First-principles data

compound; space group; case; functional; remark; surface energy per unit area [J/m2]
La₂In; Pnma, #62; (010) surface plane, thickness t = 11.1 Å; BEEF-vdW; doubtful: it includes the strain energy of another functional's geometry; 0.79